## a-InGaZnO4 at a low density of 5.24 g/cm³, O atom (bonded to 3 In; 3.99 Å from the defect) at interstitial H (charge +1; as a hydroxyl; nearest metals In at 2.8 Å, Zn at 2.9 Å, In at 3.0 Å, Zn at 3.0 Å and In at 3.1 Å)
r2SCAN results
remark: not checked against measurements; a learned potential made the glass; includes a lasting rearrangement of the glass; without the cell's charged background, about 0.2 eV higher per unit of positive charge; with the core hole its sign may differ
O 1s binding energy shift in the initial-state approximation, relative to the O mean in the pristine film: -0.13 eV
ΔE_B(O 1s, initial state) with respect to the same site in the defect-free cell: -0.13 eV